Computed values

cesium iron tungsten oxide (Cs3Fe2W9O30) in Cm by r2SCAN+U (remark: the magnetic order is undecided) -> magnetization M 0.16 μ_B/atom